Simulation summary

KSnSiP2 (C2/m) by r2SCAN+rVV10 → net magnetic moment μ 0.00 μB per atom
YCo4B (P6/mmm) by r2SCAN meta-GGA (remark: the magnetic order is undecided) → net magnetic moment μ 0.75 μB per atom [expt.: saturation moment per atom 0.442 μB (CeCo4B type, 4.2 K)]
Sm3IrIn5 (P-62m) by DFT (PBEsol) (remark: 4f moments left out) → net magnetic moment μ 0.00 μB per atom
NbO(AsO4) (P4/n) by r2SCAN meta-GGA → net magnetic moment μ 0.00 μB per atom
PbTe2 (Pnnm) by r2SCAN+rVV10 → net magnetic moment μ 0.00 μB per atom
CaMg9Si10As20 (P21) by r2SCAN meta-GGA → net magnetic moment μ 0.00 μB per atom
LuPaO4 (R-3m) by HSE06 hybrid DFT → net magnetic moment μ 0.00 μB per atom
In3Al7Sb10 (Cm) by r2SCAN+rVV10 → net magnetic moment μ 0.00 μB per atom
scandium(III) telluride (Fddd) by r2SCAN+rVV10 → net magnetic moment μ 0.00 μB per atom
MgTiCu (P4/nmm) by r2SCAN meta-GGA → net magnetic moment μ 0.00 μB per atom
Cs7Mo3O13 (P-1) by r2SCAN+U (remark: the magnetic order is undecided) → net magnetic moment μ 0.04 μB per atom
Ru4SbAs3 (Pm) by r2SCAN meta-GGA → net magnetic moment μ 0.00 μB per atom
La8AgGa15O36 (P2) by r2SCANh → net magnetic moment μ 0.00 μB per atom
TiCoGa4Si (P4/mmm) by r2SCAN meta-GGA → net magnetic moment μ 0.00 μB per atom
ZnAl2As2Te (Cmc21) by r2SCAN meta-GGA → net magnetic moment μ 0.00 μB per atom
Sc2Hf3CN4 (Cmcm) by r2SCAN meta-GGA → net magnetic moment μ 0.00 μB per atom
Rb4PbO4 (P-1) by r2SCAN meta-GGA → net magnetic moment μ 0.00 μB per atom
Hf4B2Te (P63/mmc) by r2SCAN meta-GGA → net magnetic moment μ 0.00 μB per atom
GeSiO4 (I-4) by r2SCAN meta-GGA → net magnetic moment μ 0.00 μB per atom
NaMo2(PO4)3 (R-3c) by r2SCAN+rVV10 → net magnetic moment μ 0.00 μB per atom
Ca2TiSn(SO4)6 (R3) by r2SCANh → net magnetic moment μ 0.00 μB per atom
In4Sb3As (P-43m) by r2SCAN+rVV10 → net magnetic moment μ 0.00 μB per atom
TlIn6Al8IrO24 (P-3m1) by r2SCANh → net magnetic moment μ 0.00 μB per atom
Nb2Mo2MnBeAlSi (Ima2) by r2SCAN meta-GGA → net magnetic moment μ 0.00 μB per atom
Ca2Ni5O12 (P-1) by r2SCAN+U+rVV10 → net magnetic moment μ 0.00 μB per atom
Rb2CdO2 (P21/c) by r2SCAN meta-GGA → net magnetic moment μ 0.00 μB per atom
KIr(SO4)2 (C2/m) by HSE06 hybrid DFT → net magnetic moment μ 0.00 μB per atom
TiWCS2 (P3m1) by r2SCAN+rVV10 → net magnetic moment μ 0.00 μB per atom
ZnSc4Ga2GeS12 (P21) by r2SCAN meta-GGA → net magnetic moment μ 0.00 μB per atom
alpha-mercury (R-3m) by r2SCAN+rVV10 → net magnetic moment μ 0.00 μB per atom
Hg4Zn3BeSe8 (C2) by r2SCAN+rVV10 → net magnetic moment μ 0.00 μB per atom
Tc9Al8Ge10 (I4mm) by r2SCAN meta-GGA → net magnetic moment μ 0.00 μB per atom